A pair made of a substitutional Mg impurity at the Zr site and a substitutional Ta impurity at the Zr site in monoclinic zirconium(IV) oxide (in the q = -1 charge state) was studied in r2SCAN, where its Bader charge of one Zr atom 4.5 Å from the defect center equals 2.64 e.